Simulation summary

rev-vdW-DF2 predicts that the band of the O-H stretch of weakly hydrogen-bonded OH bonded to Si (the higher in wavenumber of 2 such; 3 modes per cell) at the reacting site before the step O-H* + Si(nPr)(OMe)3 → O-Si(nPr)(OMe)2* + MeOH on SiO2(101) (α-cristobalite, 4.9 single silanols/nm²) (1.6 nm² cell) (remark: such values missed their lab check in r2SCAN+rVV10) has an intensity-weighted mean harmonic frequency of 3622 cm⁻¹.